Calculated properties

Compound, Symmetry, System, Theory, Result, expt.
ordered Ta0.5Nb0.5Co3, "P4/mmm, tetragonal", "(001) biaxial strain, ε∥ = +1.6%, ε⊥ = 0", GGA-PBEsol, density of states within about 0.2 eV of the Fermi energy 1.051 states/eV per atom; mean in-plane normal stress in the tension-positive convention 8.998 GPa, -
Pb2FeNbO6, "P4/mmm, tetragonal", -, GGA-PBE, density of states within about 0.2 eV of the Fermi energy 0.309 states/eV per atom; electron spin polarization in an energy window around EF -43.36 %; largest atomic spin magnetic moment 3.236 Bohr magnetons, "PbFe0.5Nb0.5O3 (alloy, rhombohedral perovskite, R3): ordered moment = 0.8 μB (polycrystal, for Fe, 77 K, neutron diffraction)"
CoZnTe2, P3m1, +0.75% biaxial strain in the (11-20) plane, GGA-PBE, density of states within about 0.2 eV of the Fermi energy 0.570 states/eV per atom; ⟨vF⟩ 2.960 10⁵ m/s; electron spin polarization in an energy window around EF -22.16 %; largest atomic spin magnetic moment 1.726 Bohr magnetons; strain energy 0.684 meV/atom; mean in-plane normal stress in the tension-positive convention 0.564 GPa, -
AuAg2Sn, "Pmm2, orthorhombic", "(010) biaxial strain, ε = +1.6%", GGA-PBEsol, density of states within about 0.2 eV of the Fermi energy 0.298 states/eV per atom; strain energy 3.571 meV/atom; mean in-plane normal stress in the tension-positive convention 1.750 GPa, -
PbSi3C6, "R3m, rhombohedral", -, r²SCAN, density of states within about 0.2 eV of the Fermi energy 0.171 states/eV per atom, -
RuIr2Si6, "I4/mmm, tetragonal", same cell size and shape as RuCo2Si6, RPBE, density of states within about 0.2 eV of the Fermi energy 0.381 states/eV per atom, -
MoZrTiN3, "P3m1, trigonal", -, PW91, density of states within about 0.2 eV of the Fermi energy 0.494 states/eV per atom, -
CeLi2P2, "P4/nmm, tetragonal", -, GGA-PBEsol, density of states within about 0.2 eV of the Fermi energy 1.413 states/eV per atom; electron spin polarization in an energy window around EF 86.73 %; largest atomic spin magnetic moment 0.805 Bohr magnetons, -